GGA-PBE gives a neutral Lu vacancy (7-fold site) in LuAlO3 (Cm) (30-atom cell) an average outward breathing displacement of the defect's nearest neighbours of 0.214 Å and a maximum displacement of a host atom from its unrelaxed position of 0.294 Å.
PET-OMat-S+D3(BJ) (machine-learned potential) gives a sheet of Sc2Sb2S3Te3 (Cm) (2 layers) a cleavage energy of 0.37 J m-2.
r²SCAN predicts that the (10-10) surface of wurtzite BP (P63mc) (11.1 Å film) (remark: doubtful: it includes the strain energy of another functional's geometry) has a γ$_{surf}$ of 1.58 J m-2.
optB88-vdW predicts that ordered TiMo$_{0.5}$W$_{0.5}$Si$_4$ (C222) has a formation energy of -0.34 eV/atom.
GGA-PBE gives sulfur replacing nitrogen ($\mathrm{S_{N}}$) (next to 6 Ti) in N3 Nb1 Ti2 (P-3m1) (1/12 substitution) a lattice parameter along the a axis of 3.088 Å, a c-axis lattice parameter of 7.599 Å, an average distance from the dopant site to its 6 nearest neighbors of 2.375 Å and a per-atom volume change ΔV/V$_0$ of 4.615 %.
PET-OMat-S (machine-learned potential) gives cadmium replacing lithium ($\mathrm{Cd_{Li}}$) in Au1 Li1 Sn2 (P-3m1) (1/9 substitution) a substitution energy E$_{sub}$ of 0.73 eV.
MACE-MPA-0 (machine-learned potential) gives the (11-20) Ba1 Hf1 O2 surface (R3m) (5.6 Å thick) a γ$_{surf}$ of 0.06 J m-2.
GGA-PBE predicts that Si3C2Ge (P21) has a near-Fermi-level density of states (DOS, window half-width ≈ 0.4 eV) of 0.117 states/eV per atom.
PBE+D3(BJ) gives Al1 As1 In2 N2 (Pm) a near-Fermi-level density of states (DOS, window half-width ≈ 0.4 eV) of 0.116 states/eV per atom.
PET-OMat-S (machine-learned potential) predicts that the (11-20) surface of ZnSnAsSb (R3m) (8.5 Å film) has a γ$_{surf}$ of 0.42 J m-2.
GGA-PBE predicts that the (100) surface of GaAl3 (P21/m) (6.6 Å film) has a γ$_{surf}$ of 0.62 J m-2.
GGA-PBEsol gives Na3LiNb4O12 (R3) (remark: doubtful) a hole effective mass m$_h$* harmonically averaged over directions of 3.457 m_e.
GGA-PBE gives sulfur replacing phosphorus ($\mathrm{S_{P}}$) in Ga2 N1 P1 (P3m1) (25% S doping, -4.5% biaxial strain in the (0001) plane) a near-Fermi-level density of states (DOS, window half-width ≈ 0.4 eV) of 0.144 states/eV per atom.
GGA-PBE gives the (10-10) surface of layered hexagonal AlN (P63/mmc) (8.6 Å film) a γ$_{surf}$ of 1.83 J m-2.
SevenNet-l3i5 (machine-learned potential) gives the (001) Ba1 Sn1 surface (Cmcm) (9.5 Å thick) a γ$_{surf}$ of 0.31 J m-2.
PBE+D3(BJ) gives a neutral As vacancy (site 4 of 7) in SbAs7 (Pm) (64-atom cell) (remark: doubtful) a near-Fermi-level density of states (DOS, window half-width ≈ 0.4 eV) of 0.189 states/eV per atom.
GGA-PBEsol predicts that As1 Bi2 Ga3 (Imm2) (remark: doubtful) has a near-Fermi-level density of states (DOS, window half-width ≈ 0.2 eV) of 0.061 states/eV per atom.
LDA predicts that the (11-20) surface of Ca2SeTe (R-3m) (8.7 Å film) has a γ$_{surf}$ of 0.88 J m-2.
PBE+D4 gives a (11-20) film of In2PSb (about 9 Å thick ({110} on the underlying cubic axes), with As for the outermost Sb) (remark: doubtful: the smearing may have much effect on the result) an ionization energy of 5.01 eV.
GGA-PBEsol gives Ni1 Pd1 Si2 (Pmn2$_1$) a near-Fermi-level density of states (DOS, window half-width ≈ 0.2 eV) of 0.290 states/eV per atom, a Voigt–Reuss–Hill shear modulus of 70.37 GPa, a polycrystalline Young's modulus (Hill) of 186.3 GPa, a ν (Hill average) of 0.324, a longitudinal wave speed c$_L$ in a polycrystal of 6.237 km/s and a speed of sound (shear waves, polycrystal) of 3.185 km/s.
GGA-PBEsol gives a two-dimensional (2D) nanosheet of Re1 S5 Se1 W2 an average nearest-neighbor distance ⟨d$_{NN}$⟩ of 2.403 Å, a thickness between the outermost atoms of 3.405 Å, a lattice parameter along the a axis of 3.139 Å, a b of 16.20 Å and a W–neighbour distance averaged over the 6 closest atoms of 2.411 Å.
GGA-PBE gives the (11-20) surface of HfWN2 (P-6m2) (7.4 Å film) a γ$_{surf}$ of 2.33 J m-2.
WC gives CuOsO3 (R-3c) (remark: doubtful: it includes the strain energy of another functional's geometry) a formation energy of -0.77 eV/atom.
GGA-PBEsol gives the (001) surface of fcc Yb (Fm-3m) (5.4 Å film) (remark: doubtful: it includes the strain energy of another functional's geometry) a γ$_{surf}$ of 0.61 J m-2.